Calculations on ordered Cd0.5Zn0.5GeAs2 [#82] with r²SCAN yield a mean Bader charge (Cd) of 0.53 e, a mean Bader charge (Zn) of 0.59 e, a mean Bader charge (Ge) of 0.53 e and a mean Bader charge (As) of -0.55 e.